1. the reactant complex of the gas-phase oxidative addition Ru(CH2CHCH2)2 + SiH2Cl2 → RuH(CH2CHCH2)2(SiHCl2), singlet: ωB97X-D3(BJ) ΔS(298 K, 1 bar) relative to separated reactants -185.4 J/(mol K), Ru···Cl separation in the additional bonding contact between the reactants 2.33 Å, Mayer bond order of the additional Ru–Cl bond between the two reactants 0.82, C···Si separation in the additional bonding contact between the reactants 2.68 Å, Mayer bond order of the additional C–Si bond between the two reactants 0.13, net Hirshfeld charge on the first reactant moiety 0.38 e
2. ligand-exchange intermediate for Ta(CH3)3Cl2(g) + AlH3(g) → TaH(CH3)2Cl2(g) + AlH2(CH3)(g), on the singlet surface, new bonds made with the old ones still present: ωB97X-D3(BJ) ΔS(298 K, 1 bar) relative to separated reactants -159.5 J/(mol K), Ta···Al separation in the additional bonding contact between the reactants 2.84 Å, Mayer bond order of the additional Ta–Al bond between the two reactants 0.34, net Hirshfeld charge on the first reactant moiety 0.09 e
3. product adduct in the gas-phase ligand-exchange reaction of MoO2Br2 with Al(CH3)3 to give MoO2(CH3)Br and Al(CH3)2Br, calculated as a singlet: ωB97X-D3(BJ) ΔS(298 K, 1 bar) relative to separated reactants -177.5 J/(mol K), O···Al separation in the additional bonding contact between the reactants 1.89 Å, Mayer bond order of the additional O–Al bond between the two reactants 0.57, net Hirshfeld charge on the first reactant moiety -0.02 e
4. pre-reactive complex in the gas-phase insertion reaction of SiH3N(CH3)2 with SiH2 to give CH3N(CH3)SiH2SiH3, calculated as a singlet: ωB97X-D3(BJ) ΔS(298 K, 1 bar) relative to separated reactants -168.0 J/(mol K), N···Si separation in the additional bonding contact between the reactants 2.01 Å, Mayer bond order of the additional N–Si bond between the two reactants 0.60, net Hirshfeld charge on the first reactant moiety 0.29 e
5. reactant-side complex (gas-phase oxidative addition, Co(CO)3 + SiH2Cl2 → Co(SiH2Cl)Cl(CO)3), spin-1/2 state: ωB97X-D3(BJ) ΔS(298 K, 1 bar) relative to separated reactants -160.3 J/(mol K), Co···H separation in the additional bonding contact between the reactants 1.53 Å, Mayer bond order of the additional Co–H bond between the two reactants 0.53, net Hirshfeld charge on the first reactant moiety 0.17 e, net unpaired spin population on the atoms from the first reactant 1.02
6. product adduct in the gas-phase ligand-exchange reaction of In(CH3)3 with AlH3 to give InH(CH3)2 and AlH2(CH3), calculated as a singlet: ωB97X-D3(BJ) ΔS(298 K, 1 bar) relative to separated reactants -156.9 J/(mol K), In···Al separation in the additional bonding contact between the reactants 2.76 Å, Mayer bond order of the additional In–Al bond between the two reactants 0.25, In···H separation in the additional bonding contact between the reactants 1.96 Å, Mayer bond order of the additional In–H bond between the two reactants 0.35, net Hirshfeld charge on the first reactant moiety 0.06 e
7. intermediate of the gas-phase reaction SiCl(CH3)3 + Si(NH2)4 → Si(CH3)3(NH2) + SiCl(NH2)3, singlet, whose only reacting bonds are the old Si-N and the new Si-N; second reactant: a molecular model of an amino group; surface modeled: silicon nitride: ωB97X-D3(BJ) ΔS(298 K, 1 bar) relative to separated reactants -159.7 J/(mol K), Cl···H separation in the additional bonding contact between the reactants 1.83 Å, Mayer bond order of the additional Cl–H bond between the two reactants 0.39, net Hirshfeld charge on the first reactant moiety -0.26 e
8. intermediate of the gas-phase ligand exchange Ti(N(CH3)2)4 + SiH2Cl2 → Ti(N(CH3)2)3Cl + SiH2ClN(CH3)2, off-path singlet with both the original and the newly formed bonds: ωB97X-D3(BJ) ΔS(298 K, 1 bar) relative to separated reactants -202.3 J/(mol K), net Hirshfeld charge on the first reactant moiety 0.21 e
9. intermediate in the gas-phase reaction Pt(CH3)2(CO)2 + SiH4 → Pt(SiH3)(CH3)(CO)2 + CH4, spin singlet, Pt-C retained and Pt-Si formed, other reacting bonds absent: ωB97X-D3(BJ) ΔS(298 K, 1 bar) relative to separated reactants -140.5 J/(mol K), Pt···H separation in the additional bonding contact between the reactants 1.57 Å, Mayer bond order of the additional Pt–H bond between the two reactants 0.80, C···Si separation in the additional bonding contact between the reactants 4.55 Å, Mayer bond order of the additional C–Si bond between the two reactants 0.17, net Hirshfeld charge on the first reactant moiety 0.21 e
10. ligand-exchange intermediate for CuI(g) + BH3(g) → CuH(g) + BH2I(g), off-path singlet with both the original and the newly formed bonds: ωB97X-D3(BJ) ΔS(298 K, 1 bar) relative to separated reactants -121.1 J/(mol K), Cu···B separation in the additional bonding contact between the reactants 2.19 Å, Mayer bond order of the additional Cu–B bond between the two reactants 0.35, net Hirshfeld charge on the first reactant moiety 0.29 e
11. reactant complex of the gas-phase oxidative addition Rh(EtCp) + SiH2Cl2 → Rh(SiH2Cl)(EtCp)Cl, 2S+1 = 3: ωB97X-D3(BJ) ΔS(298 K, 1 bar) relative to separated reactants -178.6 J/(mol K), Rh···H separation in the additional bonding contact between the reactants 1.61 Å, Mayer bond order of the additional Rh–H bond between the two reactants 0.62, net Hirshfeld charge on the first reactant moiety 0.23 e, net unpaired spin population on the atoms from the first reactant 1.85
12. an intermediate of the gas-phase ligand exchange Ir(acac)(cod) + Si2H6 → IrH(cod) + CH3C(O)CHC(CH3)OSiH2SiH3, singlet, whose only reacting bonds are the old Ir-O and the new Ir-H; acac: acetylacetonate, cod: 1,5-cyclooctadiene: ωB97X-D3(BJ) ΔS(298 K, 1 bar) relative to separated reactants -167.2 J/(mol K), Ir···Si separation in the additional bonding contact between the reactants 2.34 Å, Mayer bond order of the additional Ir–Si bond between the two reactants 0.89, net Hirshfeld charge on the first reactant moiety 0.21 e